DFT results

Task: estimate the r2SCAN meta-GGA result for Ag2 Ir1 Mo2 Pt3 (Pmm2) (constrained to the Mo2IrCo2Pt3 lattice).
Answer: mean nearest-neighbour distance 2.694 Å and average of the 12 shortest interatomic distances from the Ag site 2.722 Å

Q: What does r2SCAN meta-GGA give for Cu2 In1 Rh1 Sc4 (R-3m) (+4.5% [0001]/[1-100] shear strain)?
A: The mean nearest-neighbour distance is 2.765 Å, the minimum first-shell distance around Cu is 2.779 Å and the longest Cu–X distance (X = first-shell neighbor) is 3.463 Å.

Q: What does r²SCAN+rVV10 give for HgCN2 (P21/c) (-1.5% biaxial strain in the (001) plane, other dimensions held)?
A: The mean nearest-neighbour distance is 1.443 Å, the minimum first-shell distance around Hg is 2.111 Å and the longest Hg–X distance (X = first-shell neighbor) is 2.119 Å.

Q: What does r2SCAN meta-GGA give for Cd3 O6 Y2 (R3m) (constrained to the Mg3Y2O6 lattice)?
A: The mean nearest-neighbour distance is 2.088 Å and the average of the 4 shortest interatomic distances from the Cd site is 2.099 Å.

Q: What does r2SCAN meta-GGA give for Cr3 Ge2 V3 (Pmm2) (+4.5% [010]/[001] shear strain)?
A: The mean nearest-neighbour distance is 2.365 Å, the minimum first-shell distance around V is 2.304 Å and the longest V–X distance (X = first-shell neighbor) is 2.896 Å.

Task: estimate the r²SCAN+D3(BJ) result for 1T-titanium disulfide (+3% [1-100]/[11-20] shear strain).
Answer: mean nearest-neighbour distance 2.402 Å, minimum first-shell distance around S 2.402 Å and longest S–X distance (X = first-shell neighbor) 2.430 Å

Task: estimate the HSE06 hybrid DFT result for O5 S1 W2 (P4mm) (+1.2% [001]/[110] shear strain).
Answer: mean nearest-neighbour distance 1.866 Å, minimum first-shell distance around O 1.694 Å and longest O–X distance (X = first-shell neighbor) 1.896 Å

Task: estimate the r2SCAN meta-GGA result for Co1 Cu1 Ru1 Ti3 (I4/mmm) (+1.5% (001) biaxial strain, out-of-plane dimension fixed).
Answer: mean nearest-neighbour distance 2.649 Å, minimum first-shell distance around Cu 2.679 Å and longest Cu–X distance (X = first-shell neighbor) 3.086 Å

Task: estimate the r2SCAN meta-GGA result for Cu3AgIn5 (I-4m2) (+3% shear strain between [001] and [100]).
Answer: mean nearest-neighbour distance 2.665 Å, minimum first-shell distance around Ag 2.668 Å and longest Ag–X distance (X = first-shell neighbor) 3.183 Å

Task: estimate the r2SCAN meta-GGA result for B2 In2 Ti1 V3 (P3m1) (constrained to the TiV3In2C2 lattice).
Answer: mean nearest-neighbour distance 2.273 Å and average of the 6 shortest interatomic distances from the B site 2.084 Å

Q: What does r²SCAN+D3(BJ) give for S2 Se2 Te2 Zr3 (P3m1) (constrained to the Mo3S2Se2Te2 lattice)?
A: The mean nearest-neighbour distance is 2.677 Å and the average of the 6 shortest interatomic distances from the Zr site is 2.679 Å.

Q: What does r²SCAN+D3(BJ) give for S1 Se3 Te2 Ti3 (P3m1) (constrained to the Zr3SSe3Te2 lattice)?
A: The mean nearest-neighbour distance is 2.621 Å and the average of the 6 shortest interatomic distances from the Ti site is 2.658 Å.